Computed values

We ran HSE06 on hexagonal Ti6SnSb2(10-10) (space group P-62m, hexagonal) (d_slab = 12.4 Å) and found that its work function Φ is 3.8 eV.
When hexagonal ZrAuCu(11-20) (space group P-6m2, hexagonal) (d_slab = 13.4 Å) is calculated with MS1, the work function Φ is 4.3 eV.
When the (11-20) face of hexagonal hafnium mononitride (HfN) (space group P6_3/mmc, hexagonal) (d_slab = 4.7 Å) is calculated with PBEsol, the work function Φ is 3.5 eV. Experiment gives HfN (Fm-3m) a work function of 3.7 eV.
We ran HSE06 on tetragonal MgLaAgSi2(100) (space group I-4m2, tetragonal) (d_slab = 8.5 Å) and found that its work function Φ is 3.7 eV.
We ran r2SCAN on cubic Zr3Sn(111) (space group Pm-3m, cubic) (d_slab = 10.2 Å) and found that its work function Φ is 4.2 eV.
We ran PBEsol on tetragonal LaCoPdSb2(110) (space group P4/nmm, tetragonal) (d_slab = 9.0 Å) and found that its work function Φ is 4.1 eV.
When trigonal Sr6Pt2Au(10-11) (space group P-31m, trigonal) (d_slab = 9.5 Å) is calculated with PBEsol, the work function Φ is 2.6 eV.
When cubic MgFeIr2(110) (space group Fm-3m, cubic) (d_slab = 4.3 Å) is calculated with PBEsol+SOC, the work function Φ is 4.3 eV.
We ran PBEsol on tetragonal SrRuSn3(100) (space group I4mm, tetragonal) (d_slab = 9.6 Å) and found that its work function Φ is 3.9 eV.
When the (110) surface of Sr4Cu2Al3 (space group C2/m) (11.7 Å film) is calculated with BEEF-vdW, the work function Φ is 2.7 eV.
When tetragonal CaIn2Ga2(100) (space group I4/mmm, tetragonal) (d_slab = 4.6 Å) is calculated with mTASK, the work function Φ is 3.7 eV.
We ran HSE06 on tetragonal Ir3PtGa4(110) (space group P4/mmm, tetragonal) (d_slab = 8.2 Å) and found that its work function Φ is 5.0 eV.
When hexagonal Ca5Pb3(10-11) (space group P6_3/mcm, hexagonal) (d_slab = 5.2 Å) is calculated with PBEsol, the work function Φ is 3.0 eV.
We ran MS0 on the (0001) surface of Au3Ag (space group P63/mmc) (4.8 Å film) (remark: doubtful) and found that its work function Φ is 5.3 eV.
When the (10-10) surface of RhGe4 (space group P3121) (14.3 Å film) is calculated with HSE06, the work function Φ is 4.5 eV.
We ran r2SCAN on tetragonal UBiTe(001) (space group P4/nmm, tetragonal) (d_slab = 8.9 Å) and found that its work function Φ is 4.5 eV.
When tetragonal BaPdCuGa2(110) (space group P4/nmm, tetragonal) (d_slab = 10.9 Å) is calculated with v2-sregTM, the work function Φ is 3.3 eV.
When tetragonal YScAgCu(110) (space group P4mm, tetragonal) (d_slab = 4.8 Å) is calculated with HSEsol, the work function Φ is 3.4 eV.
We ran LDA on orthorhombic Y4CN(110) (space group Imma, orthorhombic) (d_slab = 7.5 Å) and found that its work function Φ is 2.1 eV.
We ran PBEsol on monoclinic Ca4IrCu(001) (space group C2/c, monoclinic) (d_slab = 8.0 Å) and found that its work function Φ is 2.7 eV.
We ran N12 on the (010) surface of BaCo2Ga5 (space group Immm) (17.2 Å film) and found that its work function Φ is 3.3 eV.
When tetragonal Ta5Mo2(001) (space group I4/mmm, tetragonal) (d_slab = 11.4 Å) is calculated with HSEsol, the work function Φ is 4.3 eV.
When cubic WRuGe2(110) (space group Fm-3m, cubic) (d_slab = 6.5 Å) is calculated with r2SCAN+D3(BJ)-ATM, the work function Φ is 4.6 eV.
We ran AM05 on the (100) surface of TiNi3 (space group I4/mmm) (5.3 Å film) and found that its work function Φ is 3.9 eV.
When a (100) film of NiAgZn4 (about 13 Å thick ({001} on the underlying tetragonal axes), with Cd for the outermost Zn) is calculated with HSE06, the work function Φ is 3.7 eV.
When tetragonal Ta8Zn(110) (space group I4/mmm, tetragonal) (d_slab = 13.6 Å) is calculated with PBEsol, the work function Φ is 4.9 eV.
When a (001)-oriented film of IrRh2 (roughly 11 angstroms thick) is calculated with HSE06, the work function Φ is 5.5 eV.
When a (11-20) film of Hf3TiP4 (about 7 Å thick) is calculated with HSE06, the work function Φ is 4.0 eV.
We ran rev-vdW-DF2 on tetragonal Rh4Co5(110) (space group I4/mmm, tetragonal) (d_slab = 10.8 Å) and found that its work function Φ is 5.2 eV.
When monoclinic MgSn2(001) (space group C2/m, monoclinic) (d_slab = 8.6 Å) is calculated with PBEsol (remark: doubtful), the work function Φ is 4.2 eV.
When the (001) surface of SrMnZrN3 (space group P21/m) (14.6 Å film) is calculated with HSE06 (remark: doubtful), the work function Φ is 2.7 eV.
We ran LDA on trigonal LaGa2Si2(11-20) (space group P-3m1, trigonal) (d_slab = 12.8 Å) and found that its work function Φ is 3.9 eV.